{"compound": "Lu₂FeS₄", "space_group": "No. 227", "method": "DFT (r2SCAN)", "shear modulus G [GPa]": 31.1, "Young's modulus [GPa]": 81.7, "negative ratio of transverse to axial strain": 0.31, "density [g/cm3]": 5.64, "bulk modulus B [GPa]": 73.6, "AU": 0.29}
{"compound": "TiNbVAl", "space_group": "No. 216", "method": "DFT (r2SCAN)", "magnetic moment [μ_B/atom]": 0.2}
{"compound": "Sc2MnRu5Si2", "space_group": "P4/mbm", "method": "DFT (r2SCAN)", "ΔEf [eV per atom]": -0.6}
{"compound": "SrAgSbTe₃", "space_group": "No. 11", "method": "r2SCAN+rVV10 shifted to the HSE06 gap", "long-wavelength refractive index": 3.61, "clamped-ion dielectric permittivity ε(∞)": 13.0, "optical constant n at 589 nm": 4.67, "zero-frequency electronic birefringence Δn(0)": 0.207, "double refraction for 589 nm light": 0.518, "direct absorption onset at α = 1 μm⁻¹ [eV]": 1.48}